DFT results

DFT-PBEsol gives lithium replacing magnesium (Li_{Mg}) in MgZn3O4 (space group P3m1) (1 in every 4 substituted) an energy of substitution of 3.16 eV. DFT-PBE gives CsRbCd2F6 (space group Fm-3m) a Voigt–Reuss–Hill shear modulus of 23.51 GPa, an E_Hill of 61.63 GPa, a max. Γ phonon freq. (computed cell) of 450.6 cm⁻¹, a Voigt-Reuss-Hill Poisson ratio ν_VRH of 0.311, a longitudinal acoustic velocity (polycrystalline average) of 4.152 km/s and a polycrystalline shear wave velocity of 2.175 km/s. DFT-PBEsol gives In5NP3As (space group Imm2) a Debye characteristic temperature from elastic data of 282.3 K. DFT (LDA) predicts that BeSiCTe (space group R3m) (remark: doubtful: it includes the strain energy of another functional's geometry) has an E_f of 0.61 eV/atom. DFT-PBE predicts that the (11-20) surface of RuWN2 (space group P3m1) (t_film = 4.2 Å) (remark: doubtful: it includes the strain energy of another functional's geometry) has a specific surface energy of 1.40 J m⁻². PBE+D3(BJ) gives the (11-20) surface of CdZn3O4 (space group P3m1) (4.9 Å film) an electron affinity (EA) of 4.52 eV. DFT (LDA) gives the (10-10) surface of wurtzite aluminum arsenide (space group P6_3mc) (t_film = 10.5 Å) (remark: doubtful: it includes the strain energy of another functional's geometry) a specific surface energy of 0.78 J m⁻². DFT-r2SCAN gives Li8SeS3O16 (space group P1) a mixing enthalpy with respect to P21/c Li2SO4 and P21/c Li2SeO4 of 1.829 meV per atom. DFT-PBE predicts that the (0001) surface of akimotoite (magnesium metasilicate) (t_film = 13.7 Å) has a valence band maximum below the vacuum level of 5.11 eV. DFT-PBEsol gives a film, in (10-10) orientation, of zirconium nitride (thickness: approx. 11 Å) an electronic density of states near the Fermi level (within about 0.2 eV) of 0.412 states/eV per atom. rev-vdW-DF2 predicts that a sheet of BP (space group P63/mmc) (2 layers) has an electron affinity (EA) of 4.91 eV. SevenNet-0+D3(BJ) (machine-learned potential) predicts that Mo2S2SeTe (space group Pm) (remark: without LO-TO splitting) has a highest phonon wavenumber at q = 0 (without LO–TO splitting) of 400 cm⁻¹. rev-vdW-DF2 predicts that a 2D form of SnHfO3 (space group R-3) (thickness 1 layer) has an electron affinity (EA) of 2.13 eV. DFT-r2SCAN gives the (001) surface of orthorhombic dicalcium stannide (t_film = 9.6 Å) (remark: doubtful: it includes the strain energy of another functional's geometry) a specific surface energy of 1.07 J m⁻². DFT-PBEsol gives indium replacing gallium (In_{Ga}) (site 3 of 3) in Ga3AlN3P (space group P3m1) (1 in every 12 substituted) an electronic density of states near the Fermi level (within about 0.4 eV) of 0.064 states/eV per atom. DFT (LDA) gives the (0001) surface of hcp Sc (space group P63/mmc) (15.3 Å film) an electronic density of states near the Fermi level (within about 0.2 eV) of 2.310 states/eV per atom.